Computed values

At the r2SCAN level, a S–Zr defect pair (SO–ZrSi) in low quartz (SiO2) (net charge 0 e) shows a QTAIM charge of a single O atom 3.6 Å away from the defect centre of -1.61 e, an O Bader charge (mean of 2 atoms, 3.8 Å from defect centre) of -1.62 e, a QTAIM charge of a single Si atom 3.8 Å away from the defect centre of 3.23 e, a QTAIM charge of a single Si atom 3.9 Å away from the defect centre of 3.22 e, a QTAIM charge of a single O atom 3.9 Å away from the defect centre of -1.62 e and a QTAIM charge of a single O atom 4.0 Å away from the defect centre of -1.62 e.